Computed values

Compound  Symmetry  Functional  Result
Cu2UBr6  C2/c  r²SCAN+rVV10  average net Bader charge per Cu atom 0.50 e; average net Bader charge per U atom 2.15 e; average net Bader charge per Br atom -0.52 e
CeAc2CuS5  Cmc21  DFT (r2SCAN)  average net Bader charge per Ce atom 1.84 e; average net Bader charge per Cu atom 0.42 e; average net Bader charge per Ac atom 2.07 e; average net Bader charge per S atom -1.28 e
C15H13N5O  P-1  r²SCAN+rVV10  average net Bader charge per H atom 0.11 e
CaMn5O7  P2_1/m  r²SCAN+U  average net Bader charge per Ca atom 1.57 e; average net Bader charge per Mn atom 1.60 e; average net Bader charge per O atom -1.37 e
Br3K6O  R-3c  r²SCAN+rVV10  average net Bader charge per K atom 0.77 e; average net Bader charge per O atom -1.51 e; average net Bader charge per Br atom -0.88 e
CoPd6Au  P4/mmm  DFT (r2SCAN)  average net Bader charge per Co atom 0.62 e; average net Bader charge per Pd atom -0.07 e; average net Bader charge per Au atom -0.18 e
CePuI4  Imma  r²SCAN+U  average net Bader charge per Ce atom 1.53 e; average net Bader charge per Pu atom 1.40 e; average net Bader charge per I atom -0.73 e
Ag2CdF6  P-1  DFT (r2SCAN)  average net Bader charge per Ag atom 1.28 e; average net Bader charge per Cd atom 1.54 e; average net Bader charge per F atom -0.68 e
Pa2PuRb3Te6  C2/m  r²SCAN+rVV10  average net Bader charge per Rb atom 0.77 e; average net Bader charge per Pa atom 1.83 e; average net Bader charge per Pu atom 1.45 e; average net Bader charge per Te atom -1.24 e
Ga2NiPd8  C2/m  DFT (r2SCAN)  average net Bader charge per Ni atom 0.37 e; average net Bader charge per Pd atom -0.23 e; average net Bader charge per Ga atom 0.72 e
TaVPd6  P4/mmm  DFT (r2SCAN)  average net Bader charge per Ta atom 1.62 e; average net Bader charge per V atom 1.20 e; average net Bader charge per Pd atom -0.47 e
CuNpBr6  C2  r²SCAN+U+rVV10  average net Bader charge per Cu atom 0.76 e; average net Bader charge per Np atom 2.12 e; average net Bader charge per Br atom -0.48 e
O4Rb5Ru  P4/nmm  r²SCAN+rVV10  average net Bader charge per Rb atom 0.76 e; average net Bader charge per Ru atom 1.36 e; average net Bader charge per O atom -1.19 e
Al8GaRh2  C2/m  DFT (r2SCAN)  average net Bader charge per Rh atom -4.35 e; average net Bader charge per Al atom 1.39 e
BaTaNiS3  P21/m  DFT (r2SCAN)  average net Bader charge per Ba atom 1.42 e; average net Bader charge per Ni atom 0.29 e; average net Bader charge per Ta atom 1.83 e; average net Bader charge per S atom -1.18 e
FeNi2Pd8  C2/m  DFT (r2SCAN)  average net Bader charge per Fe atom 0.86 e; average net Bader charge per Ni atom 0.35 e; average net Bader charge per Pd atom -0.20 e
C18H9F4N3O4  P-1  r²SCAN+rVV10  average net Bader charge per H atom 0.08 e
CaLa5  P-62m  DFT (r2SCAN)  average net Bader charge per Ca atom 1.08 e; average net Bader charge per La atom -0.22 e
CeOS2Sn  P4/nmm  DFT (r2SCAN)  average net Bader charge per Ce atom 2.17 e; average net Bader charge per Sn atom 1.24 e; average net Bader charge per O atom -1.26 e; average net Bader charge per S atom -1.07 e
Al9Ni3Sc  R32  DFT (r2SCAN)  average net Bader charge per Ni atom -4.25 e; average net Bader charge per Al atom 1.26 e
C18H8N2  P2_1/c  r²SCAN+rVV10  average net Bader charge per H atom 0.06 e
BaCe2CuSe5  I4/mcm  r²SCAN+rVV10  average net Bader charge per Ba atom 1.48 e; average net Bader charge per Ce atom 1.78 e; average net Bader charge per Cu atom 0.43 e; average net Bader charge per Se atom -1.10 e
C18H8Ag3N3O3  C2/c  r²SCAN+rVV10  average net Bader charge per H atom 0.07 e
Mg9SrZn2  I4_1/amd  DFT (r2SCAN)  average net Bader charge per Mg atom 0.75 e
In3Mg13  Amm2  DFT (r2SCAN)  average net Bader charge per Mg atom 0.51 e
Ti  R-3m  DFT (r2SCAN)  average net Bader charge per Ti atom 0.07 e
Li3NaS6U2  C2/m  DFT (r2SCAN)  average net Bader charge per Na atom 0.85 e; average net Bader charge per Li atom 0.91 e; average net Bader charge per U atom 2.09 e; average net Bader charge per S atom -1.29 e